DFT results

We ran PET-OMat-S (machine-learned potential) on IrSi2 in I4/mcm and found that its formation energy is -0.37 eV per atom.
We ran DFT (PBEsol) on AlGa<sub>3</sub>N<sub>3</sub>Sb in Amm2 and found that its bulk modulus is 106 GPa.